r²SCAN predicts that Ga2AlAsTe3 [Cm, #8] has a theoretical density of 5.11 g/cm3, a signed distance to the hull of all other phases (positive above) of 30 meV per atom and an E_coh of 3.15 eV per atom.

DD-r²SCANH with spin-orbit coupling gives SrAs2O4 [C2/m, #12] an E_g^dir − E_g (DD-r2SCANH) of 0.15 eV.